AlF6Y (R-3) / HSE / theoretical VBM–CBM gap 10.2 eV
Ca3Sb2 (Pnma) / r2SCAN+rVV10 / theoretical VBM–CBM gap 1.1 eV
BeCs2GeO4 (F-43m) / DD-r2SCANH with spin-orbit coupling / theoretical VBM–CBM gap 7.9 eV
Al5B11Be4O28 (P1) / r²SCAN / theoretical VBM–CBM gap 7.6 eV
GaO7TaY2 (Imma) / r2SCAN+rVV10 / theoretical VBM–CBM gap 3.3 eV
Cs2Ni3Se4 (Fmmm) / GGA-PBE / theoretical VBM–CBM gap 0.6 eV
MgS (P63/mmc) / r²SCAN / theoretical VBM–CBM gap 3.6 eV
Ce2N2Te (C2/m) / r2SCAN+rVV10 / theoretical VBM–CBM gap 0.8 eV
HfSb2Yb2Zr (P-4m2) / r2SCAN+rVV10 / theoretical VBM–CBM gap 0.0 eV
CaMgO6Sn2 (R3) / DD-r2SCANH with spin-orbit coupling / theoretical VBM–CBM gap 5.3 eV
F6TiTl2 (P-3m1) / r²SCAN / theoretical VBM–CBM gap 4.1 eV
alpha-F7K2Ta / r²SCAN / theoretical VBM–CBM gap 6.4 eV